Simulation summary

At the r2SCAN+U+rVV10 level, C<sub>6</sub>H<sub>18</sub>N<sub>2</sub>O<sub>10</sub>Te<sub>2</sub>V<sub>2</sub> [#14] shows a C44 of 11.9 GPa, a C55 of 19.1 GPa, a C66 of 21.1 GPa, a C15 of -4.1 GPa, a C25 of -0.1 GPa and a C35 of -4.7 GPa. According to r2SCAN, BaCa<sub>2</sub>RhIn [#123] has a C11 of 76.1 GPa, a C12 of 17.2 GPa, a C13 of 12.9 GPa, a C33 of 106 GPa, a C44 of 11.9 GPa and a C66 of 17.3 GPa. At the r2SCAN level, TiTa<sub>6</sub>Ru<sub>2</sub> [#12] shows a C44 of 92.3 GPa, a C55 of 86.4 GPa, a C66 of 86.8 GPa, a C15 of 5.8 GPa, a C25 of -2.1 GPa and a C35 of 9.7 GPa. At the r2SCAN level, RbSF<sub>5</sub> [#62] shows a C44 of 6.5 GPa, a C55 of 4.5 GPa and a C66 of 11.6 GPa. According to r2SCAN, Ba3WO6 [P21/c] has a C44 of 33.8 GPa, a C55 of 29.6 GPa, a C66 of 47.9 GPa, a C15 of -6.7 GPa, a C25 of 13.2 GPa and a C35 of -10.6 GPa. According to r2SCAN, CaGe<sub>4</sub>O<sub>9</sub> [#5] has a C44 of 61.8 GPa, a C55 of 72.9 GPa, a C66 of 39.1 GPa, a C15 of -10.5 GPa, a C25 of -14.2 GPa and a C35 of -22.8 GPa. According to r2SCAN, Ti3Ga5 [Pmmm] has a C44 of 84.6 GPa, a C55 of 75.9 GPa and a C66 of 95.1 GPa. At the r2SCAN level, NiRhSn4 [P4/mmm] shows a C11 of 151 GPa, a C12 of 84.4 GPa, a C13 of 74.4 GPa, a C33 of 162 GPa, a C44 of 39.5 GPa and a C66 of 42.3 GPa. According to r2SCAN+rVV10, GeTeSe [#1] has a C45 of -1.1 GPa, a C46 of -0.4 GPa and a C56 of 3.5 GPa. At the r2SCAN level, ZrCo<sub>2</sub>Sn<sub>2</sub> [#59] shows a C44 of 40.7 GPa, a C55 of 55.0 GPa and a C66 of 80.9 GPa. At the r2SCAN level, CoRuSi [#129] shows a C11 of 294 GPa, a C12 of 224 GPa, a C13 of 169 GPa, a C33 of 328 GPa, a C44 of 105 GPa and a C66 of 143 GPa. At the r2SCAN level, La3Pd4In2 [C2/m] shows a C46 of 1.5 GPa. At the r2SCAN level, Sc3Fe2Ge4 [P-1] shows a C11 of 177 GPa, a C12 of 92.2 GPa, a C13 of 49.8 GPa, a C22 of 137 GPa, a C23 of 43.1 GPa and a C33 of 220 GPa. According to r2SCAN+U, SrCoRuO6 [P312] has a C11 of 233 GPa, a C12 of 123 GPa, a C13 of 59.3 GPa, a C33 of 112 GPa, a C44 of 39.0 GPa and a C15 of -18.7 GPa. At the r2SCAN level, Ca<sub>3</sub>Pd<sub>2</sub>P<sub>4</sub> [#12] shows a C46 of -12.0 GPa. At the r2SCAN+rVV10 level, C<sub>4</sub>H<sub>2</sub>N<sub>5</sub>NaO [#14] shows a C11 of 22.6 GPa, a C12 of 12.9 GPa, a C13 of 10.3 GPa, a C22 of 32.3 GPa, a C23 of 12.8 GPa and a C33 of 67.8 GPa.